DFT results

* HfNbO6Sn2 (P4/mmm, #123): revTPSS average DOS within approximately ±0.2 eV of the Fermi level 0.326 states/eV per atom